With collision-limit rate theory on PW6B95-D3(BJ)//ωB97X-D3(BJ), we obtain for the gas-phase ligand exchange Sn(CH3)Cl + Al(CH3)3 → Sn(CH3)2 + Al(CH3)2Cl (remark: not checked against measurements; no saddle was found, and the real rate may be far lower) a log10 of an upper bound on the rate constant in cm³ molecule⁻¹ s⁻¹ (100 °C, high-pressure limit) of -9.6, a log10 of an upper bound on the rate constant in cm³ molecule⁻¹ s⁻¹ (200 °C, high-pressure limit) of -9.6, a log10 of an upper bound on the rate constant in cm³ molecule⁻¹ s⁻¹ (300 °C, high-pressure limit) of -9.5 and a log10 of an upper bound on the rate constant in cm³ molecule⁻¹ s⁻¹ (400 °C, high-pressure limit) of -9.5.

Calculations on the protonolysis reaction Rh(NH<sub>2</sub>)Cl<sub>2</sub>(g) + NH<sub>3</sub>(g) → Rh(NH<sub>2</sub>)<sub>2</sub>Cl(g) + HCl(g) with collision-limit rate theory on r2SCAN-D4//ωB97X-D3(BJ) (remark: the same calculation in ωB97M-V missed its lab check on rates; no saddle was found, and the real rate may be far lower; needs a change of spin, so may be far slower; the pair may be trapped as a complex; a second search found a slower path, over a saddle) yield a log10 of an upper bound on the rate constant in cm³ molecule⁻¹ s⁻¹ (100 °C, singlet path, high-pressure limit) of -14.6, a log10 of an upper bound on the rate constant in cm³ molecule⁻¹ s⁻¹ (200 °C, singlet path, high-pressure limit) of -13.6, a log10 of an upper bound on the rate constant in cm³ molecule⁻¹ s⁻¹ (300 °C, singlet path, high-pressure limit) of -13.0 and a log10 of an upper bound on the rate constant in cm³ molecule⁻¹ s⁻¹ (400 °C, singlet path, high-pressure limit) of -12.5.

With collision-limit rate theory on PW6B95-D3(BJ)//ωB97X-D3(BJ), we obtain for the exchange reaction YCl<sub>3</sub>(g) + AlI<sub>3</sub>(g) → YCl<sub>2</sub>I(g) + AlClI<sub>2</sub>(g) (remark: not checked against measurements; no saddle was found, and the real rate may be far lower; the pair may be trapped as a complex) a log10 of an upper bound on the rate constant in cm³ molecule⁻¹ s⁻¹ (100 °C, high-pressure limit) of -9.8, a log10 of an upper bound on the rate constant in cm³ molecule⁻¹ s⁻¹ (200 °C, high-pressure limit) of -9.7, a log10 of an upper bound on the rate constant in cm³ molecule⁻¹ s⁻¹ (300 °C, high-pressure limit) of -9.7 and a log10 of an upper bound on the rate constant in cm³ molecule⁻¹ s⁻¹ (400 °C, high-pressure limit) of -9.6.

With collision-limit rate theory on ωB97M-V//ωB97X-D3(BJ), we obtain for the gas-phase protolysis ScCl2I + HI → ScClI2 + HCl (remark: this method missed its lab check on rates; no saddle was found, and the real rate may be far lower) a log10 of an upper bound on the rate constant in cm³ molecule⁻¹ s⁻¹ (100 °C, high-pressure limit) of -11.6, a log10 of an upper bound on the rate constant in cm³ molecule⁻¹ s⁻¹ (200 °C, high-pressure limit) of -11.1, a log10 of an upper bound on the rate constant in cm³ molecule⁻¹ s⁻¹ (300 °C, high-pressure limit) of -10.9 and a log10 of an upper bound on the rate constant in cm³ molecule⁻¹ s⁻¹ (400 °C, high-pressure limit) of -10.7.